Computed values

crystal & space group & case & functional & remark & principal component of A(⁶⁷Zn) with the smallest absolute value [MHz] & principal component of A(⁶⁷Zn) with the second-largest absolute value [MHz] & ⁶⁷Zn principal hyperfine coupling constant (largest in magnitude) [MHz] \\
\hline
bixbyite In2O3 & Ia-3 & Zn on In's site, charge +1, spin 1, on the In site with 6 O at a mean 2.19 Å, about C2 symmetry, nucleus: Zn with 4 O at 1.97 to 2.11 Å, part of the defect, 2.6 Å from the atom with the most spin & HSE06 & a lower, rearranged state exists; the isotropic part lacks core polarization & -19.7 & -20.3 & -22.0 \\
wurtzite zinc monoxide & P63mc & Zn-site Co, charge +1, spin 2, about Cs symmetry, nucleus: Zn with 4 O at 1.96 to 2.03 Å, 3.23 Å from the atom with the most spin, mean of 2 alike & HSE06 & the isotropic part lacks core polarization & 0.02 & -0.48 & -0.69 \\
indium gallium zinc oxide (InGaZnO4) & P2/m & missing Ga atom, Ga and Zn ordered in rows, charge -2, spin 1/2, about Cs symmetry, nucleus: Zn with 4 O at 1.95 to 2.01 Å, 1.97 Å from the atom with the most spin, mean of 2 alike & HSE06 & this charge is never the stable one; a lower, rearranged state exists; the state is in doubt; the isotropic part lacks core polarization & -14.7 & -17.4 & -21.3 \\
α-quartz silicon(IV) oxide & - & Si-site Zn, charge -1, spin 1/2, about C2 symmetry, nucleus: Zn with 4 O at 1.84 to 1.86 Å, part of the defect, 1.84 Å from the atom with the most spin & HSE06 & the isotropic part lacks core polarization & -43.8 & -49.6 & -99.9 \\
disilicon dinitride oxide (Si2N2O) & Cmc21 & Si-site Zn, charge 0, spin 1, about C1 symmetry, nucleus: Zn with 1 O at 1.82 Å and 3 N at 1.92 to 1.99 Å, part of the defect, 1.95 Å from the atom with the most spin & HSE06 & the isotropic part lacks core polarization & -16.5 & -20.0 & -21.5 \\